First-principles data

Calculations on Sn$_{2}$SiSeS$_{3}$ [Cm, No. 8] with PBEsol yield a volume of 26.2 Å³ per atom.

With PBEsol, we obtain for Ti6C2N [P42/mnm] a volume of 12.6 Å³ per atom.